DFT results

Formula & System & Method & Remark & Result \\
\hline
(2×1)-reconstructed Si(100) surface with each dimer atom capped by a single H & band of the rock of CH3 bonded to Al (the 3rd highest in wavenumber of 3 such; one mode per cell) at the reacting site after the step Si-H* + AlMe3 → Si-AlMe2* + CH4, supercell cross-section 1.2 nm² & r2SCAN+rVV10 & the product may have lower forms & harmonic vibrational wavenumber ν̃ 529 cm^-1; harmonic wavenumber ν̃ of the deuterated analogue (D instead of H) 397 cm^-1 \\
α-cristobalite SiO$_2$(101) surface with 4.9 single silanol groups per nm² & band of the symmetric C-H stretch of CH2 bonded to C and Si (one mode per cell) at the reacting site after the step O-H* + Si(nPr)(OMe)3 → O-Si(nPr)(OMe)2* + MeOH, supercell cross-section 1.6 nm² & rev-vdW-DF2 & such values missed their lab check in r2SCAN+rVV10; the product may have lower forms & harmonic vibrational wavenumber ν̃ 2916 cm^-1 \\